First-principles data

- YZr2Ni9 [R-3m]: SevenNet-l3i5 (machine-learned potential) C44 51.34 GPa, VRH Poisson's ratio 0.352, longitudinal sound speed in the polycrystalline material 5.506 km/s, S-wave velocity of the polycrystalline material 2.629 km/s, elastic Debye temperature θD 367.3 K